Computed values

At the HSE06-D3(BJ)//r2SCAN+rVV10 with a CCSD(T) cluster correction level, the reaction O-SiH2Me* + H2O → O-SiHMe(OH)* + H2 (co-reactant's ligand exchange; following O-H* + SiH3Me → O-SiH2Me* + H2; the grafted Si is bonded to one O of the surface) on OH-terminated α-cristobalite SiO2(101) with 4.9 OH nm⁻² as single silanols (simulation box cross-sectional area: 1.63 nm2) (remark: r2SCAN+rVV10 missed its lab check on barriers) shows an activation energy from the adsorbed state of 1.60 eV, a transition-state energy relative to the separated reactants of 0.98 eV and a backward activation energy from the adsorbed product complex of 2.40 eV.